Calculated properties

formula  case  theory  remark  emission width at 0 K (hole capture at charge 0) [eV]
monoclinic hafnium(IV) oxide  substitutional Mo impurity at the Hf site (Mo_Hf), net spin moment: 1 μB for charge +1, 2 μB for charge 0  HISS  the host also self-traps holes; such values missed their lab check  0.55